Simulation summary

Within rev-vdW-DF2, the surface dissociation step SiH₂* + * → SiH* + H* on Co/Si-terminated CoSi(100) is found to have a breaking Si-H bond distance at the TS of 2.51 Å, a ν‡ (magnitude of the imaginary frequency, fixed slab) of 342 cm^-1, a q_ads(TS), net Bader charge of 0.16 e and a ZPE difference between transition state and initial state of -0.05 eV.
gaseous SbHMe2 (name: hydridodimethylantimony) was studied in ωB97X-D3(BJ), where its distance between the central Sb atom and a coordinating H atom equals 1.707 Å, its distance between the central Sb atom and a coordinating C atom equals 2.147 Å, its C–Sb–C angle equals 95 ° and its θ_C-Sb-H equals 94 °.
The etch step ClF3(g) → ClF2 (on 1 O) + F (on 1 Ti) (ClF3 breaking its Cl-F bond) on bare anatase TiO2(101) (1.16 nm² cell) was studied in HSE06-D3(BJ)//r²SCAN+rVV10 (remark: not checked against measurements), where its reactant adsorption energy (negative if bound) equals -0.78 eV and its relative energy of the product (separated reactants = 0) equals -1.26 eV.
Within detailed balance with unit sticking on optB88-vdW//rev-vdW-DF2, Al(C2H5)2(dmap) adsorbed on Al-terminated θ-CuAl2(001) (dmap: 1-dimethylamino-2-propoxide) (remark: the same calculation in rev-vdW-DF2 missed its lab check on binding energies) is found to have a log10 k_des (s⁻¹) at 200 °C of -1.0, a log10 k_des (s⁻¹) at 300 °C of 2.5 and a log10 k_des (s⁻¹) at 400 °C of 4.8.
Within GGA-PBEsol, LuNiGe (Pnma) (r2SCAN structure, axes b < a < c) is found to have a mean Fermi velocity vF of 4.44 ×10⁵ m/s.
polar orthorhombic (Pca21) HfO2 with Ba on 3.12% of the cation sites and compensating vacancies on 1.56% of the O sites (clamped to the polar phase's (001) plane at +3% biaxial strain, in its own lowest orientation, one quasi-random Hf31BaO63 cell) was studied in GGA-PBEsol (remark: not checked against measurements), where its short lattice constant of the pseudocubic cell equals 4.942 Å, its intermediate pseudocubic lattice parameter equals 5.171 Å and its largest pseudocubic lattice parameter equals 5.406 Å.
Within PBE0-D3(BJ)//ωB97X-D3(BJ), the capture of a free electron by vapor-phase Sn(NCO)₄ with dissociation to Sn(NCO)₃⁻ + NCO (remark: not checked against measurements) is found to have a 0 K thermochemical threshold energy of -0.78 eV.
Within r²SCAN+rVV10, a surface O atom (bonded to H, and to Al of the adsorbate; accepting an H bond from O; 1.1 Å above the adsorbate-free surface's top heavy atom) beside reacted AlCl (turned into AlClHO (with OH from the slab, on O and Si)) on low-cristobalite SiO₂ (101) facet terminated by single silanols at 4.9/nm² (coverage 0.61 per nm²) (remark: other products may be lower) is found to have an O-H bond distance of 0.96 Å, a distance from surface O to the bonded Al atom of the adsorbate of 1.73 Å and an accepted H-bond length (H···acceptor, O donor) of 1.61 Å.
Within RPBE//rev-vdW-DF2, the surface dissociation step CH₃N(CH₃)CH₂CHN(CH₂)CH₃* + * → CH₃N(CH₃)CH₂CN(CH₂)CH₃* + H* on Al/Co-terminated CoAl(110) is found to have a barrier height from the adsorbed reactant to the transition state of 0.75 eV.
Within ωB97X-D3(BJ), gaseous FeH2(CO)⁻ (quartet, anion of: carbonyldihydridoiron) is found to have a Hirshfeld charge of the iron atom of -0.12 e, a net charge on each H atom from Hirshfeld population analysis of -0.27 e, a carbonyl ligand Hirshfeld charge q(CO) of -0.33 e, an unpaired spin population on iron from Hirshfeld analysis of 3.22, a Hirshfeld spin population per H atom of 0.04 and a Hirshfeld spin population of the CO ligand of -0.29.
Within one-shot HSE06 on r²SCAN+rVV10 orbitals and geometries, a free-standing (001) film of 8 cation layers cut from monoclinic (P21/c) Hf0.5Zr0.5O2 (Hf and Zr in alternate planes, with 2 H2O taken up on each face per 27 Å² cell) (remark: not checked against measurements; sensitive to the arrangement of H; the k-mesh can miss a band edge) is found to have an IE (higher-E_vac face) of 7.24 eV, an ionisation energy on the lower-vacuum-level side of 6.94 eV, an electron affinity χ on the side with the higher vacuum level of 1.75 eV, an electron affinity (E_vac − EC), lower-E_vac surface of 1.45 eV and a computed band gap Eg (counting any surface states) of 5.49 eV.
An F atom (bonded to C; one of 2 alike) of intact adsorbed CF3COOH on bare α-Al2O3(0001) (coverage 0.73 per nm²) was studied in r²SCAN+rVV10 (remark: at best metastable, as a reacted form is lower; a bond of the surface opens), where its F-C bond distance equals 1.31 Å and its height relative to the topmost heavy atom of the surface before adsorption equals 3.7 Å.
An O atom (bonded to 2 In, 1 Ga and 1 Zn at 1.92 to 2.29 Å) in a-In–Ga–Zn–O with cation ratio In:Ga:Zn = 4:2:3 (defect-free, quenched sample 5) was studied in LAK on r²SCAN geometries (remark: such values missed their lab check; a learned potential made the glass), where its ¹⁷O quadrupolar coupling constant C_Q equals 3.52 MHz.
The Ca–C complex (Ca_Hf–C_O) in monoclinic HfO₂ (P2₁/c) (charge -1, at a 3-fold site of O, C1 symmetry) was studied in PBEsol at r²SCAN's lattice, where its d(C–O) at the defect equals 1.453 Å.
Within r2SCAN meta-GGA, Ru (P6₃/mmc) (in compression along [10-10], other stresses relaxed) (remark: past the first instability in r2SCAN) is found to have a lateral strain ε_lat parallel to [1̄21̄0] at 11% axial shortening of 6.1 %, a lateral strain ε_lat parallel to [1̄21̄0] at 12% axial shortening of 7.8 %, a lateral strain ε_lat parallel to [1̄21̄0] at 12.2% axial shortening of 8.4 %, a lateral strain ε_lat parallel to [1̄21̄0] at 12.5% axial shortening of 9.3 % and a lateral strain ε_lat parallel to [1̄21̄0] at 12.8% axial shortening of 9.7 %.
the gas-phase dissociative ionization e⁻ + SiBr(NMe2)3 → SiBr(NMe2)2⁺ + NMe2 + 2 e⁻ was studied in r²SCAN-D4//ωB97X-D3(BJ) (remark: not checked against measurements), where its 0 K thermochemical threshold energy equals 9.65 eV.
Within r²SCAN+rVV10//rev-vdW-DF2, Si₂H₆ on Si-terminated C54 TiSi₂(111) with 8.8 preadsorbed Si atoms per nm² (1.36 nm² cell) (remark: the same calculation in rev-vdW-DF2 missed its lab check on clean surfaces; an adsorbed state may be short-lived; it binds differently on the clean surface) is found to have a ΔE_ads relative to the clean surface (positive = weaker adsorption) of 0.26 eV.
Within HSE06 hybrid DFT, a Ti atom occupying a Zr lattice site (Ti_Zr) in m-ZrO₂ (charge +1, spin 1/2, about C1 symmetry, nucleus: O with 3 Zr at 2.16 to 2.24 Å and 1 Ti at 2.29 Å, 2.85 Å from the atom with the most spin) (remark: a lower, rearranged state exists) is found to have a ¹⁷O A-tensor eigenvalue of smallest magnitude of -0.47 MHz, an intermediate-magnitude principal value of the ¹⁷O hyperfine tensor of -0.48 MHz, an oxygen-17 hyperfine interaction tensor eigenvalue farthest from zero of -10.3 MHz and a core-polarization contribution to the ¹⁷O isotropic hyperfine coupling constant of 2.52 MHz.
Within r²SCAN with half a core hole, an O atom (neighbours Ga at 2.06 Å (which has 5 O), Zn at 2.09 Å (5 O), In at 2.11 Å (6 O), In at 2.23 Å (6 O)) in a-In–Ga–Zn–O with cation ratio In:Ga:Zn = 2:1:1 (defect-free, quenched sample 2, rearranged to a lower form, 1 eV broadening, energy scale calibrated to ZnO's measured peak) (remark: such values missed their lab check; a learned potential made the glass) is found to have an O K-edge XANES onset energy at σ = 0.25 Mb of 531.65 eV, a center of gravity of the O K-edge absorption from 528 to 548 eV of 538.60 eV, a 1st peak energy in O K-XANES (of 3 peaks) of 535.2 eV, an E_peak (O K-edge XAS, 2nd of 3 peaks) of 537.2 eV and a photon energy at the 3rd of 3 O K-edge absorption maxima of 541.5 eV.
Within rev-vdW-DF2 on r²SCAN+rVV10 geometries, one H2O molecule in organosilicate glass (SiCOH) with CH3/Si = 1 (Si₂₂C₂₂O₃₃H₆₆ model) (remark: not checked against measurements; the glass is a bond-switching model) is found to have a median lowest-site insertion energy E_ins (5 cells, free-gas reference, negative = bound) of -0.51 eV.
Within B2GP-PLYP-D3(BJ)//ωB97X-D3(BJ), the gas-phase dissociative electron attachment e⁻ + GeMe2F → GeMeF⁻ + CH3 (remark: not checked against measurements) is found to have a 0 K thermochemical threshold energy of 1.02 eV.
Within scalar-relativistic MP2, an isolated pair of neutral Rh and Pt atoms (lowest electronic state found, spin-unrestricted) (remark: unlike r2SCAN's) is found to have a Nα − Nβ at R = 1.3 Å of 1 and a Nα − Nβ at R = 2 Å of 1.
The reaction Hf(MeCp)2Me(OMe) → C14H19HfO* + H* (by C-H scission; Hf(MeCp)2Me(OMe) = methoxo(methyl)bis(methylcyclopentadienyl)hafnium) at a full inhibitor layer of butylphosphonic acid (bound by BuPO3H2 → PC4H10O3* + ½ H2; 5.4 per nm²), less one molecule per cell, on clean W(110) surface (1.48 nm² cell, gas at 10 Pa) was studied in transition-state theory on r²SCAN+rVV10 (remark: not checked against measurements; from a constrained structure, not a true saddle; the reference layer relaxed to a lower form; with estimated vibrations), where its log10 of the first-order pre-exponential factor for reaction of the adsorbed species in s⁻¹ at 250 °C equals 10.7 and its common logarithm of the forward reaction rate coefficient (per second, from the adsorbed state) at 250 °C equals -29.3.
the gas-phase ion-pair formation e⁻ + WPhCl5 → WCl5⁻ + Ph⁺ + e⁻ was studied in r²SCAN-D4//ωB97X-D3(BJ) (remark: not checked against measurements), where its 0 K thermochemical threshold energy equals 6.64 eV.